Computed values

1. MgSc2SnO6 (space group P-3m1), (10-10) surface, 11.6 Å film: r²SCAN+D3(BJ)-ATM theoretical band gap 1.8 eV
2. TiCu2Al (space group P2/m), neutral antisite titanium on the aluminum sublattice, 36-atom supercell, referenced to the pure elements: PET-OMAD-S (machine-learned potential) formation energy 0.4 eV
3. Sc3C2Sb (space group P63/mmc): HISS (remark: doubtful: the average over energy may be far from the value at the Fermi level itself, and can even change the other way) density of states within about 0.4 eV of the Fermi level 0.412 states/eV per atom
4. Pb3Sn2SeTe4 (space group I4/mmm), (100) face, film 8.9 angstroms in thickness: hybrid DFT (HSE06) theoretical smallest direct gap 0.920 eV
5. o-MAX TiMo2AlC2: DFT (r2SCAN) formation energy -0.6 eV per atom
6. Zn8SSe7 (space group R3m), neutral antisite sulfur on the selenium sublattice (site 7 of 7), 48-atom supercell, referenced to the pure elements: SOGGA11 (remark: doubtful: it includes the strain energy of another functional's geometry) formation energy -0.1 eV
7. Ta2Mo2Se7Te (space group Pm): r²SCAN+rVV10 density of states within about 0.4 eV of the Fermi level 0.532 states/eV per atom
8. Hf3Zr5N8 (space group P-1), substitutional sulfur impurity at the nitrogen site (site 2 of 4), 1-in-16 replacement: DFT (r2SCAN) (remark: doubtful) substitution energy 2.4 eV
9. ZrMn6AlSn5 (space group P-6m2): DFT (PBEsol) density of states within about 0.4 eV of the Fermi level 0.623 states/eV per atom, spin polarisation near the Fermi level 7.96 %, largest spin moment on one atom 2.205 μB
10. L10 PtHg, (110) face, film 8.4 angstroms in thickness: SG4 (remark: doubtful: it includes the strain energy of another functional's geometry) surface energy 1.2 J/m²
11. In2CuAu3Sn3 (space group P3m1), (11-20) surface, 6.9 Å film: hybrid DFT (HSE06) work function 4.3 eV
12. ZrGeO4 (space group I41/a), Te substituting for Ge, 1 in 4: r²SCAN+rVV10 substitution energy 4.3 eV